At the HISS + one-dimensional multiphonon theory with HSE06 coupling level, a vacancy of O in monoclinic HfO2 (space group P21/c) (on the O site with 4 Hf neighbours at a mean 2.20 Å, net spin 1 μB at charge -1 and 2 μB at charge -2) (remark: the spin is unsure; such values missed their lab check badly, and real capture can be far faster) shows a σ$_{n}$(T = 300 K) for direct multiphonon capture of an electron at a defect of charge -1 of 1.2e-17 cm².
According to r²SCAN + one-dimensional multiphonon theory with HSE06 coupling, the F$_{C}$ defect in 4H-silicon carbide (on the quasi-cubic site of C, net spin 0 μB at charge +1 and 1 μB at charge 0) (remark: from an extrapolated curve; near or past the s-wave limit, so it only shows fast capture; such values missed their lab check badly, and real capture can be far faster) has a σ$_{n}$(T = 300 K) for direct multiphonon capture of an electron at a defect of charge +1 of 7.2e-14 cm².
According to DD-r²SCAN + one-dimensional multiphonon theory with HSE06 coupling, interstitial Ti in wurtzite GaN (space group P63mc) (net spin 0 μB at charge +4 and 1 μB at charge +3) (remark: an unsure charge correction; the repulsion is overstated; such values missed their lab check badly, and real capture can be far faster) has a σ$_{p}$ (direct multiphonon, 300 K, q = +3) of 2.7e-22 cm².
According to HISS + one-dimensional multiphonon theory with HSE06 coupling, the (H$_{i}$–O$_{i}$) defect complex in IGZO (space group P2/m, #10) (with its cations ordered, net spin 1 μB at charge +2 and 0 μB at charge +1, in a metastable form at charge +1) (remark: the pair isn't bound at some charges; one vibration describes it poorly; other routes probably dominate; such values missed their lab check badly, and real capture can be far faster) has a σ$_{n}$(T = 300 K) for direct multiphonon capture of an electron at a defect of charge +2 of 1.2e-22 cm².
At the HSE06 + one-dimensional multiphonon theory level, a vacancy of Si in alpha-quartz SiO2 (space group P3221) (net spin 0 μB at charge 0 and 1 μB at charge -1, in a metastable form at charge 0) (remark: may be a broken-symmetry spin state; one charge is never the lowest (negative U); one vibration describes it poorly; from an extrapolated curve; other routes probably dominate; such values missed their lab check badly, and real capture can be far faster) shows a σ$_{p}$ (direct multiphonon, 300 K, q = -1) of 4.1e-18 cm², a σ$_{p}$ (direct multiphonon, 150 K, q = -1) of 2.4e-18 cm², a σ$_{p}$ (direct multiphonon, 450 K, q = -1) of 9e-18 cm², a direct multiphonon rate coefficient for hole capture at T = 300 K into the defect with initial charge q = -1 of 2.3e-11 cm³/s and an E$_{a}$(σ$_{p}$) near 300 K, q = -1 before capture of 0.04 eV.